First-principles data

Compound & Space group & Functional & Remark & Bulk modulus [GPa] \\
\hline
TaIrGe & F-43m & PET-MAD-S 1.6 (machine-learned potential) & - & 189 \\
FePd3Ni2 & P2/m & DFT-PBEsol & doubtful: it relaxed to a cell whose proportions differ from the given one's by over 8% & 206 \\
delafossite ScCuO$_2$ & R-3m & DFT-r2SCAN & - & 150 \\
ReW$_2$TaSe$_8$ & Pmm2 & r²SCAN+D3(BJ) & doubtful: the cells may be in different spin or electronic states, so their differences needn't come from the stated change & 53 \\
PdCoTi$_2$ & P4/mmm & DFT-PBEsol & - & 178 \\
Ni$_2$Cu$_2$Fe$_2$Pd & P-1 & MACE-MPA-0 (machine-learned potential) & - & 160 \\
Co$_2$NbSc & P4/mmm & PET-OMat-S (machine-learned potential) & - & 120 \\
ordered YCd$_{0.5}$Mg$_{0.25}$Zn$_{0.25}$AsO & I-42m & DFT-PBEsol & - & 77 \\
Al$_6$NiCuTi$_4$ & P-3m1 & SevenNet-0 (machine-learned potential) & - & 132 \\
NbMnO$_4$ & I-4m2 & PET-OMat-S (machine-learned potential) & doubtful: it relaxed to a cell whose proportions differ from the given one's by over 8% & 153 \\
CuNiMo & P-6m2 & DFT-PBEsol & - & 240 \\
ordered AlP$_{0.6}$Sb$_{0.4}$ & Imm2 & PET-OMAD-S (machine-learned potential) & - & 68 \\